First-principles data

r²SCAN with independent particles and G0W0's gap, where absorption reaches 1 per μm predicts that orthorhombic MgBO₂F (Pbca) (gap: G0W0, wavelength: 150, thickness: 500) (remark: by direct transitions alone, 0.37 eV above the indirect gap) has an optical absorption edge taken at α = 1 μm⁻¹ of 11.15 eV.

r²SCAN+U with independent particles and r²SCAN+U's gap, where absorption reaches 1 per μm predicts that monoclinic Sr₂BiFeO₆ (P2₁/c) (gap: own, wavelength: 589, thickness: 500) (remark: by direct transitions alone, 0.62 eV above the indirect gap) has an optical absorption edge taken at α = 1 μm⁻¹ of 1.77 eV.

r²SCAN with independent particles and HSE06's gap, where absorption reaches 1 per μm predicts that trigonal MgZnScAlS₅ (P3m1) (gap: HSE06, wavelength: 589, thickness: 500) (remark: by direct transitions alone, 1.25 eV above the indirect gap) has an optical absorption edge taken at α = 1 μm⁻¹ of 2.45 eV.

r²SCAN with independent particles and r²SCANh's gap, where absorption reaches 1 per μm predicts that monoclinic BaTiS₃ (Cc) (gap: own, wavelength: 589, thickness: 500) (remark: 0.37 eV above the gap) has an optical absorption edge taken at α = 1 μm⁻¹ of 1.60 eV.

r²SCAN with independent particles and HSE06's gap, where absorption reaches 1 per μm gives triclinic C₂₈H₂O₁₀N₂₈S₄ (P1̄) (gap: HSE06, wavelength: 589, thickness: 500) (remark: 1.19 eV above the gap) an optical absorption edge taken at α = 1 μm⁻¹ of 2.86 eV.

r²SCAN+rVV10 with independent particles and HSE06's gap, where absorption reaches 1 per μm gives trigonal MgAl₂Se₄ (P3̄m1) (gap: HSE06, wavelength: 589, thickness: 500) (remark: 1.20 eV above the gap) an optical absorption edge taken at α = 1 μm⁻¹ of 3.29 eV.

r²SCAN+rVV10 with independent particles and HSE06's gap, where absorption reaches 1 per μm gives hexagonal MgV₂Se₃ (P6₃/mcm) (gap: HSE06, wavelength: 589, thickness: 500) (remark: by direct transitions alone, 0.08 eV above the indirect gap) an optical absorption edge taken at α = 1 μm⁻¹ of 3.07 eV.

r²SCAN with independent particles and HSE06's gap, where absorption reaches 1 per μm gives monoclinic Tl₂Ge₂S₅ (C2/c) (gap: HSE06, wavelength: 589, thickness: 500) (remark: by direct transitions alone, 0.20 eV above the indirect gap) an optical absorption edge taken at α = 1 μm⁻¹ of 3.13 eV.

r²SCAN with independent particles and G0W0's gap, where absorption reaches 1 per μm predicts that monoclinic Ba₂GeTe₂Se₂ (P2₁/m) (gap: G0W0, wavelength: 480, thickness: 500) (remark: 0.46 eV above the gap) has an optical absorption edge taken at α = 1 μm⁻¹ of 2.53 eV.

r²SCAN with independent particles and G0W0's gap, where absorption reaches 1 per μm predicts that Sb2O5 (C2/c) (gap: G0W0, wavelength: 589, thickness: 500) (remark: by direct transitions alone, 0.23 eV above the indirect gap) has an optical absorption edge taken at α = 1 μm⁻¹ of 3.16 eV.